rev-vdW-DF2 gives the Ru(PF₂)(PF₃)/Ru(0001) adsorption system a shortest Ru-Ru bond length at the adsorbate/surface interface of 2.40 Å, a closest P(ads)–Ru(surf) contact of 2.17 Å, a longest fluorine-phosphorus bond length in the adsorbate of 1.68 Å, an internal Ru-F bond length of the adsorbate of 2.32 Å and an internal Ru-P bond length of the adsorbate of 2.21 Å.